{"formula": "ordered Y4In1.5Ga0.5O", "sg": "#6", "xc": "SevenNet-l3i5 (machine-learned potential)", "mixing enthalpy with respect to P21/m Y4In2O and P21/m Y4Ga2O [meV per atom]": -8.795}